Simulation summary

| Crystal | Theory | Remark | Heat of reaction at 298 K (ΔH) [eV] |
|---|---|---|---|
| reaction MoCp2Cl2(g) + 2 Al(CH3)3(g) → Mo(s) + 2 Al(CH3)2Cl(g) + 2 CpH(g) + 1/2 CH3CCH(g) + 1/2 CH4(g) | ωB97M(2) with measured sublimation enthalpies | the same calculation in ωB97M-V missed its lab check | -0.19 |